Simulation summary

| compound | case | functional | remark | mean bond length ⟨r⟩ of the stretching bonds [Å] |
|---|---|---|---|---|
| (101) surface of α-cristobalite SiO2 with 4.9 Q³ silanols/nm² | band of the O-H stretch of hydrogen-bonded OH bonded to Si (the higher in wavenumber of 2 such; one mode per cell) at the reacting site after the step Ge-O-H* + HfCl4 → Ge-O-HfCl3* + HCl (earlier: GeCl4 binds at O-H and loses Cl as HCl, then H2O replaces the grafted group's Cl with OH, releasing HCl (three times)), cell covering 1.6 square nanometres | PBEsol | the product may have lower forms | 0.994 |